Simulation summary

When KBa7Bi3Se3 (R3) is calculated with r2SCANh, the calculated direct band gap is 1.72 eV, the calculated Eg^SOC is 1.31 eV, the crystallographic density Dx is 5.60 g/cm3 and the formation energy ΔEcp relative to the most competing phases is 64 meV/atom. We ran DFT-r2SCAN on Rb3VSe4 (rubidium vanadium selenide) (I-43m) and found that its calculated direct band gap is 1.48 eV. We ran DFT-HSE06 on RbLa2PS2 (P-3m1) and found that its calculated direct band gap is 2.08 eV and its calculated Eg^SOC is 1.71 eV. We ran DFT-HSE06 on B5CK (P4/nmm) and found that its calculated direct band gap is 1.71 eV.